compound; case; theory; result
CH2NCH adsorbed on Si-terminated tetragonal MoSi2(112); -; rev-vdW-DF2; "shortest bond from adsorbate C to surface Si 1.91 Å; shortest bond from adsorbate N to surface Si 1.87 Å; C-H bond length within the adsorbate 1.10 Å; longest C-N bond length within the adsorbate 1.47 Å"
adsorbate cyclo[CH2CH2CHCHCH] on a NiSi(111) slab with Ni and Si both in the terminating layer; -; rev-vdW-DF2; "shortest bond from adsorbate C to surface Si 1.93 Å; longest C-C bond length within the adsorbate 1.55 Å"
Ni(CH2CHCH2)Cp adsorbed on Si-terminated NiSi2(111) precovered with 5.2 I per nm²; simulation cell of 1.15 nm² in the surface plane; rev-vdW-DF2; "shortest bond from adsorbate C to surface Si 1.93 Å; longest Ni-C bond length within the adsorbate 2.15 Å; longest C-C bond length within the adsorbate 1.49 Å"
CH3CH adsorbed on the Si-terminated C54 TiSi2(111) surface; -; rev-vdW-DF2; "shortest bond from adsorbate C to surface Si 1.89 Å; shortest bond from adsorbate C to surface Ti 2.42 Å; shortest bond from adsorbate H to surface Ti 2.02 Å; longest C-H bond length within the adsorbate 1.14 Å; C-C bond length within the adsorbate 1.53 Å"